First-principles data

We ran r2SCAN on the N–O complex (N_i–O_i) in diamond cubic silicon (Fd-3m) (charge -1, Cs symmetry, local vibrational mode: the 4th highest of 5) and found that its harmonic wavenumber is 645 cm-1 and its harmonic wavenumber (¹⁸O in place of ¹⁶O at the defect's O) is 639 cm-1.